DFT results

According to r2SCAN+rVV10, orthorhombic Sr$_4$SiTeSe (I2$_1$2$_1$2$_1$) has a magnetization M of 0.00 μB per atom.

According to r2SCAN, rhombohedral Ti$_6$TaC$_7$ (R-3) has a magnetization M of 0.00 μB per atom.

According to r2SCAN, monoclinic Rb$_2$MgZn$_2$Si$_2$H$_{10}$ (C2/c) has a magnetization M of 0.00 μB per atom.

At the r2SCAN+rVV10 level, Ba2Si2P (Fmmm) shows a magnetization M of 0.00 μB per atom.

According to r2SCAN, hexagonal Pd$_3$Pt$_3$Sn$_2$Si (P-62m) has a magnetization M of 0.00 μB per atom.

According to r2SCAN+rVV10, GaVSi7O18 (P1) has a magnetization M of 0.00 μB per atom.

According to r2SCAN, InTaN2 (Pna21) has a magnetization M of 0.00 μB per atom.

According to r2SCAN, Sc4Nb4PbC6 (P2/m) has a magnetization M of 0.00 μB per atom.

According to r2SCAN, tetragonal CaCdBe$_2$F$_8$ (I-4) has a magnetization M of 0.00 μB per atom.

According to HSE06, orthorhombic ordered In$_{1.5}$Ga$_{0.5}$O$_3$ (Pna2$_1$) has a magnetization M of 0.00 μB per atom.

At the r2SCAN level, orthorhombic PtGeS (Pca2$_1$) shows a magnetization M of 0.00 μB per atom.

At the r2SCAN level, tetragonal Rb$_2$CaInOF$_5$ (I4mm) shows a magnetization M of 0.00 μB per atom.

According to r2SCAN, monoclinic AgAl$_9$P$_4$Se$_8$ (C2) has a magnetization M of 0.00 μB per atom.

At the r2SCANh level, Cs8PdSn7I8O48 (P312) shows a magnetization M of 0.00 μB per atom.

At the r2SCAN level, trigonal Ni$_2$In$_2$Sn (P3m1) shows a magnetization M of 0.00 μB per atom.

According to r2SCAN+rVV10, CaZrS3 (R-3) has a magnetization M of 0.00 μB per atom.

At the r2SCAN+rVV10 level, GdAgHg22Cd8S32 (P-42m) (remark: the magnetic order is undecided) shows a magnetization M of 0.11 μB per atom.

According to r2SCAN+rVV10, triclinic InRh$_{12}$Sb$_{10}$Se$_{13}$ (P1) has a magnetization M of 0.00 μB per atom.

At the r2SCAN level, monoclinic NbV$_3$O$_{10}$ (P2$_1$) shows a magnetization M of 0.00 μB per atom.

At the r2SCAN level, rhombohedral SrCa$_2$Cd$_2$As$_2$Se$_2$ (R-3m) shows a magnetization M of 0.00 μB per atom.

At the vdW-DF-cx level, monoclinic V$_2$Mo$_3$Te$_{10}$ (C2/m) shows a magnetization M of 0.00 μB per atom.

According to r2SCAN, orthorhombic Nb$_2$Mo$_2$O$_{11}$ (P2$_1$2$_1$2) has a magnetization M of 0.00 μB per atom.

At the r2SCAN+rVV10 level, triclinic C$_6$H$_{12}$P$_6$O$_2$N$_8$Cl$_6$ (P-1) shows a magnetization M of 0.00 μB per atom.

At the r2SCAN level, tetragonal Ag$_3$TaTe$_4$ (I-42m) shows a magnetization M of 0.00 μB per atom.